DFT results

## BaGaP2N5 in P212121
HSE06 results
theoretical band-gap energy: 4.96 eV